Computed values

r2SCAN+rVV10 run on organosilicate glass (SiCOH) with two methyl groups to three Si (modelled as Si27C18O45H54), reaction Si-CH3 + HBr → Si-Br + CH4 of one molecule with one Si-CH3 bond, at one 1.85 Å bond picked for a low transition state, with the attacked Si bonded to 3 O and 1 C, and the leaving C to 3 H and 1 Si at angles of 110°, 111° and 112° to the bond, in the product (remark: the glass is a bond-switching model) finished: distance from the molecule-derived Br to the attacked Si site = 2.22 Å
r2SCAN+rVV10 run on hydrogenated amorphous silicon nitride (SiN:H) with 20% H (modelled as Si44N62H26), reaction Si-H + HBr → Si-Br + H2 of one molecule with one Si-H bond, at one 1.48 Å bond picked for a low transition state, with the attacked Si bonded to H at 1.48, N at 1.72, N at 1.73 and N at 1.75 Å, and the leaving H to 1 Si, in the product (remark: the glass is a bond-switching model) finished: distance from the molecule-derived Br to the attacked Si site = 2.26 Å
r2SCAN+rVV10 run on non-crystalline SiCN hydrogenated to 39 at.% H (cell formula Si36N22C28H54), reaction Si-CH3 + HBr → Si-Br + CH4 of one molecule with one Si-CH3 bond, at one 1.86 Å bond picked as typical, with the attacked Si bonded to 2 N and 2 C, and the leaving C to 3 H and 1 Si at angles of 110°, 111° and 112° to the bond, in the product (remark: the glass is a bond-switching model) finished: distance from the molecule-derived Br to the attacked Si site = 2.24 Å
r2SCAN+rVV10 run on fluorine-doped silicate glass (SiOF) with 7 at% F (Si36F8O68 supercell), reaction Si-F + HBr → Si-Br + HF of one molecule with one Si-F bond, at one 1.59 Å bond picked for a low transition state, with the attacked Si bonded to 1 F and 3 O, and the leaving F to 1 Si, in the product (remark: the glass is a bond-switching model) finished: distance from the molecule-derived Br to the attacked Si site = 2.19 Å